{"compound": "orthorhombic Ba2CaPbTi4O12", "space_group": "Fmm2", "method": "r2SCAN meta-GGA", "remark": "doubtful: the cell and its end members may not have kept one structure", "mixing energy relative to BaPbTi2O6 and BaCaTi2O6 in the Pmm2 structure [meV/atom]": 1.195}